compound & space group & system & method & remark & result & lab value \\
\hline
Nb6O & No. 2 & (011) slab & DFT (r2SCAN) & - & work function Φ 4.33 eV & - \\
Ba2La2Zn13 & I4/mmm & - & r²SCAN+rVV10 & - & bulk modulus 43 GPa & - \\
La4Pt6O19 & No. 201 & - & DFT (r2SCAN) & the crystal is unstable & reaction energy for O2 evolution -0.38 eV per molecule & - \\
Zr6AuAl2 & P-62m & - & r²SCAN+rVV10 & - & bulk modulus 115 GPa & - \\
SiO2 & No. 141 & - & DFT (r2SCAN) & - & formation energy from the elements -3.00 eV per atom & SiO2 (phase not stated): formation enthalpy = -910.7 kJ/mol, or -3.146 eV/atom (298 K) \\
Tl3PaF8 & No. 140 & - & PBE0 & - & mean atomic volume 19.7 Å3/atom & - \\
Ni11OsP4 & No. 1 & - & DFT (r2SCAN) & - & bulk modulus 230 GPa & - \\
Ni2Ga2Sb & P3m1 & (0001) surface, no spin & DFT (r2SCAN) & - & surface energy σ 0.30 J/m² & - \\
CaY4AgAlBi & No. 46 & - & DFT (r2SCAN) & - & net magnetization 0.00 μB per atom & - \\
Fe2O3 & No. 12 & - & r²SCAN+U+rVV10 & - & net magnetization 0.00 μB per atom & Fe2O3 (maghemite (γ)): saturation moment per atom = 0.5 μB \\
cristobalite-like GeSe2 & No. 122 & - & r²SCAN+rVV10 & - & mean atomic volume 27.0 Å3/atom & - \\
Li2PbO2 & No. 139 & - & hybrid DFT (HSE06) & - & calculated smallest direct band-gap energy E_g,dir 2.75 eV; calculated E_g (with SOC) 2.52 eV & - \\
Cu2HgSnTe4 & I-42m & - & HSEsol & - & calculated energy gap 0.43 eV & - \\
Co4AgSb12 & Im-3 & (100) surface, slab: large & RPBE & - & E_ads of OH (RPBE) 0.02 eV; E_ads of OOH (RPBE) 3.40 eV; E_ads(OH) − E_ads(OOH) (RPBE) -3.38 eV & - \\
Sb4TeSe5 & P21/c & - & r²SCAN+rVV10 & - & mean atomic volume 29.5 Å3/atom & - \\
Ba4La2Fe3CrO12F2 & No. 51 & - & r²SCAN+U & - & calculated energy gap 1.83 eV & - \\